Crystal & System & Functional & Remark & Result \\
\hline
diamond cubic Si & H–C complex (H$_\text{i}$–C$_\text{i}$), charge -1, C1 symmetry & r2SCAN meta-GGA & - & length of the C–H bond at the defect center in a supercell of 64 lattice sites with single-k-point sampling 1.102 Å; total spin magnetic moment 0 Bohr magnetons \\
a-SiO$_{2}$ with OH coverage of 4.1 nm⁻² & C atom (in C4H10AlO; bonded to 3 H and C; one of 2 alike) of reacted AlMe2(OiPr) (split into C4H10AlO (on O) and CH3 (on Si)), coverage 0.69 per nm² & r2SCAN+rVV10 & one small patch, and a learned potential made the glass; the surface is metastable, as it has a lower form; other products may be lower & bond distance R(C–H) 1.09 Å; internuclear distance of the carbon-carbon bond 1.52 Å; height along the surface normal, measured from the adsorbate-free slab's topmost heavy atom 2.0 Å \\
hydroxyl-covered (0001) face of alpha-Al$_{2}$O$_{3}$ bearing 15.3 bridged OH groups per square nanometre & C atom (in C7H9Ru; bonded to 2 H and 2 C) of the adsorbed product of the step O-H* + Ru(EtCp)2 → O-Ru(EtCp)* + EtCpH, coverage 0.73 per nm² & r2SCAN+rVV10 & the product may have lower forms & bond distance R(C–H) 1.10 Å; minimum C–C bond length 1.50 Å; maximum C–C bond length 1.52 Å; height along the surface normal, measured from the adsorbate-free slab's topmost heavy atom 3.4 Å \\
clean (0001) surface of ruthenium & C atom (in C2H3O; bonded to 3 H and C) of reacted MeCHO (split into C2H3O (on Ru) and H (on Ru)), coverage 0.99 per nm² & r2SCAN+rVV10 & other products may be lower & bond distance R(C–H) 1.09 Å; internuclear distance of the carbon-carbon bond 1.50 Å; height along the surface normal, measured from the adsorbate-free slab's topmost heavy atom 3.1 Å \\
bare CoSi2(111), ending in a Si-Co-Si trilayer & C atom (bonded to H and 2 C, and to Co of the surface; one of 2 alike) of intact adsorbed CpH, coverage 0.91 per nm² & r2SCAN+rVV10 & - & bond distance R(C–H) 1.08 Å; minimum C–C bond length 1.39 Å; maximum C–C bond length 1.50 Å; d(C–Co_surf) 2.19 Å; height along the surface normal, measured from the adsorbate-free slab's topmost heavy atom 1.7 Å \\
hydroxylated monoclinic HfO2(-111), with 2.3 terminal OH and 2.3 bridging OH per nm² & C atom (in C3H9Si; bonded to 3 H and Si; one of 3 alike) of the adsorbed product of the step O-H* + SiMe3Cl → O-SiMe3* + HCl, coverage 0.76 per nm² & r2SCAN+rVV10 & the product may have lower forms & bond distance R(C–H) 1.09 Å; bond distance R(C–Si) 1.86 Å; height along the surface normal, measured from the adsorbate-free slab's topmost heavy atom 2.8 Å \\
clean RuAl(110) & C atom (in C2H6FSi; bonded to 3 H and Si; one of 2 alike) of reacted SiMe3F (split into C2H6FSi (on Ru) and CH3 (on Ru)), coverage 1.00 per nm² & r2SCAN+rVV10 & other products may be lower & bond distance R(C–H) 1.09 Å; bond distance R(C–Si) 1.88 Å; height along the surface normal, measured from the adsorbate-free slab's topmost heavy atom 3.6 Å \\
gaseous propene & C atom (bonded to 3 H and C), isolated molecule & r2SCAN+rVV10 & - & bond distance R(C–H) 1.09 Å; internuclear distance of the carbon-carbon bond 1.49 Å \\
clean (111) surface of iridium & C atom (bonded to H and 2 O) of intact adsorbed HCOOH, coverage 0.98 per nm² & r2SCAN+rVV10 & - & bond distance R(C–H) 1.09 Å; smallest bonded C–O distance 1.23 Å; maximum C–O bond length 1.29 Å; height along the surface normal, measured from the adsorbate-free slab's topmost heavy atom 3.1 Å \\
Mo(110)-(2×1)-O (θ = 1/2, 3-fold hollow sites) & C atom (bonded to H and 2 O) of intact adsorbed HCOOH, coverage 0.89 per nm² & r2SCAN+rVV10 & at best metastable, as a reacted form is lower & bond distance R(C–H) 1.09 Å; smallest bonded C–O distance 1.25 Å; maximum C–O bond length 1.27 Å; height along the surface normal, measured from the adsorbate-free slab's topmost heavy atom 1.9 Å \\
bare (0001) face of beta-Si$_{3}$N$_{4}$ & C atom (bonded to H and 2 C, and to Si of the surface; C-C 1.47 to 1.57 Å, C-surface Si 1.95 Å) of intact adsorbed aniline, coverage 0.67 per nm² & r2SCAN+rVV10 & the surface is metastable, as it has a lower form & bond distance R(C–H) 1.09 Å; height along the surface normal, measured from the adsorbate-free slab's topmost heavy atom 1.5 Å \\
clean (111) surface of rhodium & C atom (bonded to H, O and 2 C) of intact adsorbed iPrOH, coverage 1.01 per nm² & r2SCAN+rVV10 & - & bond distance R(C–H) 1.11 Å; bond distance R(C–O) 1.46 Å; internuclear distance of the carbon-carbon bond 1.51 Å; height along the surface normal, measured from the adsorbate-free slab's topmost heavy atom 3.0 Å \\
clean amorphous InGaZnO$_{4}$ surface & C atom (in C4H10Al; bonded to 2 H, C and Al; C-C 1.54 Å, C-Al 1.99 Å) of reacted AlEt3 (split into C4H10Al (on O) and C2H5 (on Ga)), coverage 0.86 per nm² & r2SCAN+rVV10 & one small patch, and a learned potential made the glass; other products may be lower & bond distance R(C–H) 1.10 Å; height along the surface normal, measured from the adsorbate-free slab's topmost heavy atom 0.5 Å \\
bare C54-phase TiSi$_{2}$(001) & C atom (bonded to H, C and N) of intact adsorbed pyrrole, coverage 0.64 per nm² & r2SCAN+rVV10 & the thin slab distorts; the surface is metastable, as it has a lower form & bond distance R(C–H) 1.08 Å; internuclear distance of the carbon-carbon bond 1.34 Å; bond distance R(C–N) 1.44 Å; height along the surface normal, measured from the adsorbate-free slab's topmost heavy atom 3.0 Å \\